{"formula": "SrMgZnGa2", "sg": "I-4m2", "xc": "r²SCAN", "cell volume per atom [A^3/atom]": 21.9}